Simulation summary

Crystal & Case & Theory & Remark & Result \\
\hline
beta-N$_4$Si$_3$ & tantalum in an interstitial position, spin-1/2 center with charge 0 and roughly S$_6$ symmetry & DD-PBE0 on HSE06 geometries & - & total spin population on the N atoms 0.22 electrons; total spin population on the Si atoms 0.02 electrons; total spin population on the Ta atoms 0.76 electrons \\
InGaZnO$_4$ (amorphous, low density, 5.53 g/cm³) & In atom (neighbours O at 2.03, 2.14, 2.14 and 2.27 Å; H at 1.87 Å; nearest metal Zn at 3.19 Å; 1.87 Å from the defect) at an O vacancy holding one H (charge 0; as H on metal; the missing O was bonded to 2 In and 1 Zn; nearest metals Zn at 1.9 Å, In at 2.2 Å, In at 2.2 Å, In at 3.2 Å and Zn at 3.2 Å) & LAK on r²SCAN geometries & a learned potential made the glass; it may ionize in a larger cell; this form is never the stable one in HSE06 & s contribution to the local spin moment in the PAW sphere 0.005 electrons; p-electron spin moment of the atom within its PAW sphere 0.010 electrons; net spin of d character in the atom's projector augmented-wave sphere 0.001 electrons \\